Computed values

Si0.5Ge0.5(100) with all dimers as OH–Si–Ge–H, alternating in orientation along the row, Cl atom (in Cl3Hf; bonded to Hf; accepting an H bond from O; one of 3 alike) of the adsorbed product of the step O-H* + HfCl4 → O-HfCl3* + HCl, coverage 0.82 per nm² | r²SCAN+rVV10 (remark: one random arrangement of the alloy; the product may have lower forms) | Cl–Hf bond length: 2.33 Å | H···A distance as acceptor A in O–H···A: 2.55 Å | Δz above the uppermost heavy atom of the adsorbate-free surface: 1.9 Å
Al–F scission step Al(N(CH3)2)F(a) → Al(N(CH3)2)(a) + F(a) on the γ-TiAl(110) slab with Al termination | optB88-vdW//rev-vdW-DF2 (remark: this method puts whole depositions too far uphill) | surface reaction energy ΔE, each adsorbate in its own cell: 0.81 eV
a-InGaZnO4 cooled at a rate of 270 × 10¹² K/s, O atom (neighbours Ga at 1.83 Å (which has 4 O), In at 2.15 Å (4 O), In at 2.22 Å (6 O), In at 2.31 Å (5 O); 2.43 Å from the defect) at an O vacancy (charge +1; the missing O was bonded to 2 In, 1 Ga and 1 Zn; nearest metals In at 1.9 Å, Zn at 2.3 Å, In at 2.8 Å, Ga at 3.3 Å and Ga at 3.4 Å) | r2SCAN (remark: a learned potential made the glass; it may ionize in a larger cell; this form is never the stable one in HSE06) | site-projected s spin magnetisation (PAW sphere): 0.010 electrons | p-orbital spin population in the atom's PAW sphere: 0.066 electrons
overlayer of NH3 on Al-terminated Al3Ti(110), 1.4 nm² cell | r²SCAN+rVV10//rev-vdW-DF2 (remark: not checked against measurements; at best metastable in rev-vdW-DF2) | E_ads per adsorbate at 5.7 nm⁻² (average, negative = bound): -0.52 eV
gaseous dicobalt hexacarbonyl tert-butylacetylene (CCTBA), Co atom (bonded to 5 C and Co; one of 2 alike), isolated molecule | r²SCAN+rVV10 | shortest Co–C bond length: 1.75 Å | max. Co-C bond distance: 1.96 Å | d_Co-Co: 2.45 Å
free pair of neutral germanium and tin atoms, lowest electronic state found, relative to the separate atoms | scalar-relativistic ωB97M-V (remark: not checked against measurements) | potential energy of interaction with the atoms 1.3 Å apart: 43.68 eV | potential energy of interaction with the atoms 1.4 Å apart: 27.91 eV | potential energy of interaction with the atoms 1.5 Å apart: 17.64 eV | potential energy of interaction with the atoms 1.6 Å apart: 10.86 eV | potential energy of interaction with the atoms 1.8 Å apart: 3.348 eV | potential energy of interaction with the atoms 2 Å apart: -0.069 eV
Ca2Ni12As7 in P-6, r2SCAN structure | r²SCAN + Boltzmann transport with a constant mean free path (remark: this method missed its lab check; the mean Hall coefficient's sign depends on the scattering that is assumed; the bands' parts of the mean Hall coefficient nearly cancel, so unequal scattering could change even its sign; so anisotropic that a polycrystal's value can lie far from the mean) | ordinary low-field Hall coefficient RH for B ∥ a at 295 K (negative for electrons): 0.144 ×10⁻¹⁰ m³/C | ordinary Hall coefficient R0 in the low-field limit (T = 295 K, H ∥ c, negative for electrons): -1.76 ×10⁻¹⁰ m³/C | ordinary Hall coefficient R0 in the weak-field limit at 295 K, averaged over directions (negative for electron-like carriers): -0.492 ×10⁻¹⁰ m³/C
Re3As7 in Im-3m, no. 229, r2SCAN structure | r2SCAN | average Fermi velocity: 1.96 ×10⁵ m/s
sellaite (magnesium fluoride), point defect Sn_Mg | r2SCAN | net atomic charge of Sn from Bader analysis, defect charge state +2: 2.87 e | net atomic charge of Sn from Bader analysis, defect charge state +1: 2.29 e | net atomic charge of Sn from Bader analysis, defect charge state 0: 1.68 e | net atomic charge of Sn from Bader analysis, defect charge state -1: 1.02 e
thermal Ru ALD on Ru(0001) using Ru(C6H6)(chd) followed by N2H4, doses: 10 Pa for 2 s then 100 Pa for 10 s, with 5 s purges, chd: 1,3-cyclohexadiene | a mean-field microkinetic model on rev-vdW-DF2 (worse than guessing on published processes) (remark: this model missed its lab check; the model has no sink for the precursor's carbon, so any that stays limits growth; self-limited growth, with solid C favoured; growth that counts as self-limited may still rise with the dose) | net growth per cycle (GPC) of Ru at 300 °C: 0.44 atoms/nm²
amorphous SiO2 with 4.1 OH per nm², reaction [C6H4N3]* + Mo(CO)6 → [C6H4N3]Mo(CO)5* + CO at a full inhibitor layer of benzotriazole (bound by benzotriazole + OH* → C6H4N3* + H2O; 2.1 per nm²), less one molecule per cell,, 1.45 nm² cell, gas at 10 Pa | transition-state theory on HSE06-D3(BJ)//r²SCAN+rVV10 (remark: not checked against measurements; from a constrained structure, not a true saddle; one patch of a glass that a learned potential made; the reference layer relaxed to a lower form; the slab has a lower form; with estimated vibrations) | log10(net TOF / s⁻¹) at 150 °C, without competing reactions: -10.6 | log10(net TOF / s⁻¹) at 250 °C, without competing reactions: -8.5 | log10(net TOF / s⁻¹) at 350 °C, without competing reactions: -7.1
bare monoclinic-phase ZrO2 (-111) substrate, surface Zr atom (bonded to 6 O, and to O of the adsorbate; 1.0 Å below the adsorbate-free surface's top heavy atom; one of 2 alike) beside intact adsorbed hexafluoroacetylacetone (enol), coverage 0.75 per nm² | PBEsol ΔSCF on r²SCAN+rVV10 geometries (remark: its lab check passed, but had no case like this; its calibration, in a metal, may not carry over; at best metastable, as a reacted form is lower; less sure for a transition metal in a compound) | EB(Zr 3d5/2) (adsorbate-free surface E_vac = 0, calibrated to one experimental line): 186.54 eV
the reaction cyclo[CH(SiI)CHCHCHCH]* → cyclo[CH(Si)CHCHCHCH]* + I* on Si-terminated IrSi(011) (axes b < a < c) | r²SCAN+rVV10//rev-vdW-DF2 (remark: the same calculation in rev-vdW-DF2 missed its lab check) | forward activation barrier from the adsorbed reactant: 0.95 eV
AlN(0001), with NH2 on three in four of the top Al atoms and NH3 on the rest, reaction N-H* + hexyne → N-(hexyne·H)* (hexyne = 3-hexyne), 1.00 nm² cell, gas at 10 Pa | transition-state theory on HSE06-D3(BJ)//r²SCAN+rVV10 (remark: r2SCAN+rVV10 missed its lab check on sticking probabilities; a higher saddle may lie on the way; a lower path may exist; the polar slab has an unscreened field; the product can fall back, so it assumes a further step that takes 1 s) | log10(net TOF / s⁻¹) at 150 °C, without competing reactions: -18.8 | log10(net TOF / s⁻¹) at 250 °C, without competing reactions: -15.4 | log10(net TOF / s⁻¹) at 350 °C, without competing reactions: -13.2 | log10(net TOF / s⁻¹) at 450 °C, without competing reactions: -12.1
palladium trifluoride (PdF3) in R-3c, no. 167 | RPBE//rev-vdW-DF2 (remark: not checked against measurements; counts from a falsely ferromagnetic state of an element; open d shells are described poorly without a U) | enthalpy of formation at 298 K from solid Pd and F2 gas at 1 bar (harmonic approximation): -1.148 eV per atom
gas-phase dissociative electron attachment e⁻ + SiCpF2 → SiCpF + F⁻ | B2GP-PLYP-D3(BJ)//ωB97X-D3(BJ) (remark: not checked against measurements) | reaction threshold energy from thermochemistry at 0 K: 0.98 eV